formula; symmetry; system; theory; result
orthorhombic Sc2InN3; #47; -; evGW0@PBEsol; "calculated maximum bandgap in the neighbourhood of the Fermi energy 1.609 eV; calculated E_LUMO − E_HOMO 1.609 eV"
tetragonal AuSn3Sb2; #139; V_Au⁰ center, 30-atom cell, from the pure elements; GGA-PBEsol; formation enthalpy 0.66 eV